First-principles data

GeMgSe2 (R-3m) by MPB, on r2SCAN with the gap of HSE06 -> minimum pitch between two waveguides at 1310 nm 842 nm
BrCaFHg3 (P4/nmm) by DFT (r2SCAN) -> magnetic moment per atom 0.00 μB/atom
Au3GdO6 (001) surface (I41/a) by DFT (r2SCAN) -> ionization potential (IP) 7.21 eV
MoF3 (molybdenum trifluoride) (C2/m) by r2SCAN+rVV10 -> magnetic moment per atom 0.00 μB/atom
As3Lu4Se (Cmmm), spin-orbit: if heavy by the bands' velocities (r2SCAN, with PBEsol's spin-orbit correction) -> ω_p (r2SCAN + SOC correction, if any) 4.12 eV
SiBCP (P3m1), carriers: electrons by PBEsol, with HSE06's band energies -> electron mobility along the highest-mobility axis (full matrix elements) 1900 cm2/V·s, ab-plane electron mobility μ_e for tetragonal, trigonal or hexagonal symmetry 1100 cm2/V·s, electron mobility along the c axis 1900 cm2/V·s, weighted electron mobility μ(m*_DOS/m_e)^(3/2) 600 cm2/V·s, electron transport relaxation time τ_e 280 fs, n-type Seebeck coefficient magnitude predicted by that model for 10¹⁸ carriers/cm³ 370 μV K⁻¹
InNbBr6 (P312) by r2SCAN+rVV10 -> average volume per atom 31.6 A^3/atom
Ni5O12Pd3 (R3), start: r²SCAN by spin-polarised G0W0 from r2SCAN (with r2SCAN+U's spin-orbit coupling added) -> r2SCAN+G0W0 band gap with SOC 1.57 eV, energy separation between spin-up and spin-down conduction band minima from single-shot GW on r2SCAN with SOC 0.08 eV, spin-orbit-corrected offset of the lowest empty d level above E_C in single-shot GW starting from r2SCAN 0.00 eV
GaIn2O4 (Fd-3m) by r2SCAN+rVV10 -> optical transmission window width above the lowest-energy plasmon 0.00 eV, bandwidth of hyperbolic dispersion 0.00 eV, C* 21, L* value 35, a* 9, CIELAB b* 19
Nb2Se (P4/nmm) by r2SCAN, for the best-conducting or the mean polarisation (remark: above a zero of ε1 at 0.82 eV that is too damped to count) -> energy of the first plasmon for the polarisation of highest conductivity or averaged over polarisations 21.21 eV
GeMo6Ru (Pm-3) by DFT (r2SCAN) -> average volume per atom 15.2 A^3/atom
Ge9O3N10 (P21/m) by DFT (r2SCAN) -> formation energy -0.47 eV per atom